Simulation summary

r2SCAN predicts that an O atom (neighbours Zn at 1.84 Å (which has 3 O), Zn at 1.98 Å (4 O), Zn at 2.00 Å (4 O), Zn at 2.02 Å (4 O); 3.3 Å from the defect) at an O vacancy (charge +2; the missing O was bonded to 4 Zn; nearest metals Zn at 2.4 Å, Zn at 2.5 Å, Zn at 2.7 Å, Zn at 2.8 Å and Zn at 3.2 Å) in gallium zinc oxide (amorphous, 1 Ga per 2 Zn) (remark: such values missed their lab check; a learned potential made the glass) has a ¹⁷O NMR quadrupolar coupling parameter C_Q of 1.44 MHz and an EFG asymmetry parameter η of 0.36.
B3LYP-D4/C-PCM gives the first intermediate in the aqueous oxidation of the Si-As bond of SiH2(OH)-AsH2 (a cluster model of arsenic-doped silicon) by H2O2 with HCl (3 further explicit waters, etchant at 1 mol/L, its parts already together, multistep oxidation; at this point: adduct) a r(Si–As_leaving) of 2.388 angstrom.